gas-phase reaction Al(CH3CH(CH2)CH3)Cl2 → Al(CH3CH(CH2)CH3)Cl + Cl / a collision-limit estimate on CCSD(T)//PBE0-D3(BJ) with Lindemann falloff (remark: not checked against measurements) / log10 of the upper limit to the rate constant in s⁻¹ at 300 °C in 100 Pa of N2 -28.3
amorphous In-Ga-Zn oxide (In:Ga:Zn = 5:1:6), O atom (bonded to 2 In and 1 Zn; 2.36 Å from the defect) at an O vacancy (charge 0; the missing O was bonded to 3 In; nearest metals In at 1.3 Å, In at 2.2 Å, In at 3.0 Å, Zn at 3.3 Å and In at 3.3 Å) / DFT (r2SCAN) (remark: not checked against measurements; a learned potential made the glass; includes a lasting rearrangement of the glass; with the core hole its sign may differ) / initial-state contribution to the O 1s binding energy shift from the average over O atoms in the defect-free film -0.22 eV / initial-state chemical shift of the O 1s XPS binding energy from the same atom's defect-free value -0.09 eV
the reaction CH3NH2* → CH3NH* + H* on Rh(111) / rev-vdW-DF2 (remark: this method missed its lab check) / activation barrier relative to the adsorbed reactant 1.31 eV / saddle-point energy with respect to the gaseous reactant -0.04 eV
Si2H6* → 2 SiH3* on F-precovered Mo(110) (10.7 F/nm²), 1.12 nm² cell / optB88-vdW//rev-vdW-DF2 (remark: not checked against measurements; the layer rearranges into a higher form than its reference, and a lower one may exist; an adsorbed state may be short-lived; it may split as it lands; the layer has a lower arrangement that the search missed) / ΔE_rxn (species adsorbed separately) -2.57 eV